Simulation summary

| Compound | System | Theory | Remark | Result |
|---|---|---|---|---|
| amorphous SiO2 with 4.1×10¹⁴ OH/cm² | reaction Mo(MeCp)(CO)2(NO) → Mo(MeCp)(CO)(NO)* + CO (Mo(MeCp)(CO)2(NO) = dicarbonyl(methylcyclopentadienyl)(nitrosyl)molybdenum), 1.45 nm² cell | ωB97M-V//r2SCAN+rVV10 | r2SCAN+rVV10 missed its lab check on barriers; a lower path may exist; one patch of a glass that a learned potential made; the slab has a lower form | ΔE‡ (from the adsorbed state) 1.85 eV; E_TS − E(separated reactants) 0.51 eV |
| Si(111) with one H on each top Si atom | etch step (*Si)SiCl3 + Cl2(g) → *SiCl + SiCl4(g) (Cl2 breaking the last Si-Si back bond), 1.15 nm² cell | r2SCAN+rVV10 | this method missed its lab check on barriers; a lower path may exist | ΔE‡ relative to the adsorbed state 1.14 eV; transition-state energy vs. reactants at infinite separation 0.87 eV; E_a,rev (from the adsorbed products) 4.36 eV; effective barrier including desorption, defined as the largest rise from any state to a later state 1.14 eV |
| H-terminated Si(110) except at the reaction site | reaction Br* + H* → HBr(g) (recombinative desorption) at two bonded surface atoms (Si-Br and Ge-H), 1.25 nm² cell | HSE06-D3(BJ)//r2SCAN+rVV10 | r2SCAN+rVV10 missed its lab check on barriers | reaction barrier 2.38 eV; activation energy of the reverse reaction starting from the adsorbed products 0.01 eV; energetic span of the reaction path, desorption included (largest rise from any state to a later one) 2.77 eV |
| amorphous Si3N4 with 4.3 NH2 and 4.3 NH per nm² | reaction Ge2H6 → Ge2H5* + H* (with the H going to the surface's N, opening one of the surface's Si-N bonds), 1.16 nm² cell | r2SCAN+rVV10 | this method missed its lab check on barriers; its edge-sharing tetrahedra may be unusually reactive; one patch of a glass that a learned potential made; the slab has a lower form | ΔE‡ (from the adsorbed state) 0.85 eV; E_TS − E(separated reactants) 0.35 eV |
| otherwise Cl-covered Ge(001)-2×1 | reaction SiH2Cl2(g) → SiHCl2* + H* (dissociative adsorption) at the two atoms of one dimer (bare Ge and bare Ge), 2.56 nm² cell | r2SCAN+rVV10 | this method missed its lab check on barriers | transition-state energy relative to the adsorbed state 0.79 eV; saddle-point energy relative to the separated reactants 0.07 eV; energy barrier of the reverse step 1.74 eV; overall energy barrier (largest rise from any state to a later one) 0.79 eV |
| hydroxylated m-HfO2(-111) (2.3 terminal OH nm⁻², 2.3 bridging OH nm⁻²) | reaction (O)2Hf(NMe2)2* + H2O → (O)2Hf(NMe2)(OH)* + HNMe2 (co-reactant's ligand exchange; following O-H* + Hf(NMe2)4 → O-Hf(NMe2)3* + HNMe2 and then O-H* + O-Hf(NMe2)3* → (O)2Hf(NMe2)2* + HNMe2; the grafted Hf is bonded to four O of the surface), 1.31 nm² cell | RPBE//r2SCAN+rVV10 | r2SCAN+rVV10 missed its lab check on barriers; the barrier may be largely the molecule's release from another site | transition-state energy relative to the adsorbed state 0.50 eV; saddle-point energy relative to the separated reactants -0.12 eV; activation energy of the reverse reaction starting from the adsorbed products 1.00 eV; energetic span of the reaction path, desorption included (largest rise from any state to a later one) 0.54 eV |
| Ru(0001) with O adatoms occupying one in four hcp hollows in a (2×2) array | reaction SiH3(NiPr2) → SiH3* + NiPr2* (dissociative adsorption), 1.01 nm² cell | RPBE//r2SCAN+rVV10 | r2SCAN+rVV10 missed its lab check on barriers; a barrierless path may exist | transition-state energy relative to the adsorbed state 1.61 eV; saddle-point energy relative to the separated reactants 1.47 eV |
| phosphosilicate glass with one P to eight Si (modelled as Si32P4O74) | reaction P-O + NH3 → P-NH2 + H-O of one molecule with one P-O bond, at the bond with the lowest transition state found | r2SCAN on r2SCAN+rVV10 geometries | barely checked against measurements; the glass is a bond-switching model; probably about 0.2 eV too low, to judge by coupled cluster on molecules; a higher saddle may lie on the way | activation energy E_a from the lowest-energy pre-reaction state at the bond 1.41 eV |